Calculations on interstitial iridium in β-silicon nitride (space group P6₃/m, No. 176) (charge +2, spin 1/2, about Ci symmetry, nucleus: N with 3 Si at 1.75 to 1.76 Å and 1 Ir at 2.53 Å, 2.53 Å from the atom with the most spin, mean of 2 alike) with DD-PBE0 on HSE06 geometries yield an isotropic ¹⁴N hyperfine coupling a of 20.1 MHz, an axial ¹⁴N hyperfine coupling b (A∥ = a + 2b) of 6.45 MHz, a quadrupole coupling eQVzz/h of ¹⁴N of -1.21 MHz and a net spin on the atom (in its Voronoi cell) of 0.118 electrons.
With BEEF-vdW on rescaled rev-vdW-DF2 geometries, we obtain for Pd substituting for one Rh atom in the first layer of the Rh(111) surface (remark: the same calculation in rev-vdW-DF2 missed its lab check on pure metals) a substitution energy (Pd taken from solid Pd, Rh returned to solid Rh) of -0.16 eV and a segregation energy (from the like site 4.3 Å deep, negative if this site is favored) of -0.49 eV.
With PBEsol on r²SCAN geometries, we obtain for Ti impurity in hafnium diboride (space group P6/mmm, No. 191) (chemical potentials bounded by the elemental phases or spontaneous vacancy formation, competing compounds not considered) (remark: not checked against measurements; may not be converged with the cell's size; this route is in doubt) an equilibrium activation energy of diffusion as an interstitial, from its most stable site (Hf-rich) of 12.87 eV and an equilibrium activation energy of diffusion as an interstitial, from its most stable site (B-rich) of 16.11 eV.
Calculations on interstitial iridium in molybdenum phosphide (space group P6̄m2, No. 187) with DFT (r2SCAN) yield a Bader charge of Ir of -1.19 e, a magnetic moment of Ir of 0 μB, a relaxation volume of 23.2 Å³, a shortest Ir-P distance of 2.14 Å and a shortest Ir-Mo distance of 2.63 Å.
With RPBE, we obtain for an individual W adatom on Ir(111) at +1.5% (tensile) in-plane biaxial strain (remark: not checked against measurements) a hopping diffusion barrier in the easiest direction of 0.658 eV.
Calculations on the band of the antisymmetric C-H stretch of CH3 bonded to Mo and Si (2 modes per cell) at the reacting site before the step F* + SiMe3* → SiMe3F (earlier: SiMe3F dissociates at its bond to F) on bare molybdenum (110) substrate (in-plane cell area of 1.1 nm²) with DFT (PBEsol) (remark: such values missed their lab check in r2SCAN+rVV10) yield a harmonic wavenumber (intensity-weighted mean) of 3043 cm-1.
Calculations on the reactant complex of the gas-phase ligand exchange AlH(C2H5)2 + AlH3 → AlH2(C2H5) + AlH2(C2H5) (S = 0) with PW6B95-D3(BJ)//ωB97X-D3(BJ) (remark: not checked against measurements) yield an enthalpy at 298 K relative to the separated reactants of -155.2 kJ/mol.
Calculations on the gas-phase dissociative electron attachment e⁻ + Zr(NHtBu)(OMe)3 → Zr(NHtBu)(OMe)2 + OCH3⁻ with B2GP-PLYP-D3(BJ)//ωB97X-D3(BJ) (remark: not checked against measurements) yield a thermochemical threshold energy at 0 K of 3.44 eV.
Calculations on a Ga atom (with a share of the trapped electrons; neighbours O at 1.86, 1.90 and 1.94 Å; nearest metal Ga at 2.48 Å; 3.92 Å from the defect) at interstitial H (charge -1; as a hydroxyl; nearest metals Ga at 2.4 Å, Ga at 2.5 Å, Ga at 2.5 Å, Ga at 2.7 Å and Ga at 2.9 Å) in amorphous gallium zinc oxide with an atomic Ga:Zn ratio of 5:1 with LAK on r²SCAN geometries (remark: such values missed their lab check; a learned potential made the glass; metals trap two of the electrons; includes a lasting rearrangement of the glass) yield a quadrupole coupling C_Q of ⁷¹Ga of -26.3 MHz and a field-gradient asymmetry η of 0.76.
With DFT (r2SCAN), we obtain for an In atom (bonded to 6 O; 3.86 Å from the defect) at an O vacancy holding one H (charge +1; as H on metal; the missing O was bonded to 2 Ga and 1 Zn; nearest metals Ga at 1.7 Å, Zn at 2.1 Å, Ga at 2.8 Å, Zn at 2.9 Å and In at 3.4 Å) in non-crystalline In–Ga–Zn oxide with [In]:[Ga]:[Zn] = 2:1:2 (remark: not checked against measurements; a learned potential made the glass; includes a lasting rearrangement of the glass; without the cell's charged background, about 0.2 eV higher per unit of positive charge; with the core hole its sign may differ) an initial-state In 1s binding-energy shift (relative to its element's mean in the defect-free film) of -0.31 eV and an initial-state In 1s binding-energy shift (relative to the same atom without the defect) of 0.07 eV.
Calculations on technetium replacing hafnium in monoclinic hafnia (charge -2, spin 1/2, about C1 symmetry, nucleus: O with 3 Hf at 2.10 to 2.19 Å and 1 Tc at 2.33 Å, 2.33 Å from the atom with the most spin) with r²SCAN on HSE06 geometries yield a quadrupole coupling eQVzz/h of ¹⁷O of -1.00 MHz and a net spin on the atom (in its Voronoi cell) of 0.010 electrons.
Calculations on a Cl atom (bonded to 3 W of the surface) of reacted MoO2Cl2 (split into ClMoO2 (on W) and Cl (on W)) on W(110) with one threefold-site O atom per two top-layer W atoms (2×1 periodicity) (at a coverage of 0.88/nm²) with PBEsol ΔSCF on r²SCAN+rVV10 geometries (remark: its lab check passed, but had no case like this; other products may be lower) yield a core-level Cl 2p3/2 binding energy (from the Fermi level, calibrated to one measured line) of 199.27 eV.
Calculations on an In atom (bonded to 5 O; 3.74 Å from the defect) at an O vacancy (charge 0; the missing O was bonded to 1 In and 3 Zn; nearest metals Zn at 1.5 Å, Zn at 1.6 Å, Zn at 1.6 Å, In at 2.4 Å and Zn at 3.6 Å) in non-crystalline In–Ga–Zn oxide with [In]:[Ga]:[Zn] = 1:1:4 with HSE06 on r²SCAN geometries (remark: such values missed their lab check, which had only other elements; a learned potential made the glass) yield a quadrupole coupling C_Q of ¹¹⁵In of 162 MHz.
Calculations on a single Sb adatom on bare GaAs(110) with rev-vdW-DF2 (remark: the same calculation in r2SCAN+rVV10 missed its lab check on barriers) yield a hopping diffusion barrier in the easiest direction of 0.334 eV and a hopping diffusion barrier in the second easiest direction of 1.210 eV.
Calculations on CH3Br adsorbed on Al-terminated D023-ZrAl3(110) with rev-vdW-DF2 yield a shortest bond from adsorbate Br to surface Al of 2.81 Å, a longest C-H bond length within the adsorbate of 1.10 Å and a C-Br bond length within the adsorbate of 1.98 Å.
With DFT (r2SCAN), we obtain for Co diffusing along the Ir(111)/TiN(111) CSL interface (Ti termination) (periodic interface cell with 16:13 surface cells, 13.9° between the lattices, TiN strain 0.8% × 0.8%) (remark: this method missed its lab check; an idealized interface) a segregation energy from its most stable site in bulk Ir (negative if bound) of -0.10 eV.
Calculations on Al migration by the vacancy mechanism in NbAl3 (space group I4/mmm) (self-diffusion, rich limits set by the pure elements or spontaneous vacancies, ignoring other compounds) with PBEsol on r²SCAN geometries (remark: the same calculation in r2SCAN missed its lab check; diffusion in real samples may be far faster) yield an activation energy of diffusion with equilibrium vacancies (Nb-rich) of 2.60 eV and an activation energy of diffusion with equilibrium vacancies (Al-rich) of 3.16 eV.
Calculations on the TiN(100) surface with one N atom 4.3 Å below it replaced by Ni with rev-vdW-DF2 yield a height of Ni above the clean surface's top atoms of -4.23 Å, a displacement of Ni from the lattice site of 0.07 Å, a distance from Ni to the nearest Ti of 2.25 Å, a Bader charge of Ni of -1.12 e and a largest displacement of a host atom of 0.25 Å.
With LAK on r²SCAN geometries, we obtain for an O vacancy with one H 2.0 Å away (charge 0; as H on metal; the missing O was bonded to 3 In and 1 Zn; the metals nearest to the vacant site are In at 1.9 Å, Ga at 1.9 Å, In at 2.5 Å, In at 3.0 Å and Zn at 3.0 Å) in non-crystalline In–Ga–Zn oxide with [In]:[Ga]:[Zn] = 4:1:1 (remark: not checked against measurements; a learned potential made the glass; the structure isn't a minimum in HSE06; it may ionize in a larger cell; this form is never the stable one in HSE06) a standard deviation of the whole ESR pattern from In, Ga and H hyperfine splittings of 127.5 mT, a standard deviation of the whole ESR pattern from In, Ga and H hyperfine splittings (without the nucleus that adds most) of 47.6 mT and a participation ratio of the spin (as a share of a cell of about 170 atoms) of 0.052.
Calculations on vacancy-mediated migration of palladium in hafnium carbide (space group Fm3̄m, No. 225) (occupying the C lattice site, associated with a missing C atom) with RPBE on r²SCAN geometries (remark: not checked against measurements) yield a solute-vacancy binding energy (positive if they attract) of 0.16 eV.
With BEEF-vdW on rev-vdW-DF2 geometries, we obtain for an ordered monolayer of the thiol C8H18S (R-SH → RS* + H*, R = octyl, H* on a surface anion) on adsorbate-free α-Al₂O₃(11̄02) (4.11 molecules per square nanometre, with 1 in the computational cell) (remark: this kind of calculation missed its lab check; such changes were mostly too negative) a change in work function on coating (the step in the vacuum level, with no band bending) of 0.32 eV.
Calculations on the reaction SiH₄* + F* → SiH₃* + HF* on Si-terminated NbSi₂(101̄2) precovered with 16.3 F per nm² (in-plane cell area 1.53 nm²) with harmonic transition-state theory on r²SCAN+rVV10//rev-vdW-DF2 (remark: the same calculation in rev-vdW-DF2 missed its lab check on clean surfaces' barriers; the surface itself rearranges; it may split as it lands; the layer rearranges into a higher form than its reference, and a lower one may exist; the layer has a lower arrangement that the search missed; may include a further rebuilding of the surface; only an estimate, as no saddle converged) yield a log10 of the forward rate constant in s⁻¹ (200 °C, per site at unit coverages) of -18.2, a log10 of the forward rate constant in s⁻¹ (300 °C, per site at unit coverages) of -12.7 and a log10 of the forward rate constant in s⁻¹ (400 °C, per site at unit coverages) of -8.9.
Calculations on vacancy-mediated migration of lanthanum in ruthenium aluminide (space group Pm3̄m, No. 221) (occupying the Al lattice site, associated with a missing Al atom) with DFT (r2SCAN) (remark: a structure wasn't relaxed in its final electronic state) yield a Bader charge of La (at the transition state) of 0.76 e, a magnetic moment of La (at the transition state) of 0 μB, a relaxation volume (at the transition state) of 13.3 Å³, a shortest La-Ru distance (at the transition state) of 2.56 Å and a shortest La-Al distance (at the transition state) of 3.07 Å.
Calculations on an O atom (bonded to 4 Zn; 3.88 Å from the defect) at interstitial H (charge +1; as a hydroxyl; nearest metals Zn at 2.3 Å, Zn at 2.4 Å, Ga at 2.6 Å, Zn at 2.7 Å and Zn at 3.1 Å) in amorphous gallium zinc oxide with an atomic Ga:Zn ratio of 1:2 with DFT (r2SCAN) (remark: not checked against measurements; a learned potential made the glass; includes a lasting rearrangement of the glass; without the cell's charged background, about 0.2 eV higher per unit of positive charge; with the core hole its sign may differ) yield an initial-state O 1s binding-energy shift (relative to its element's mean in the defect-free film) of -0.06 eV and an initial-state O 1s binding-energy shift (relative to the same atom without the defect) of 0.05 eV.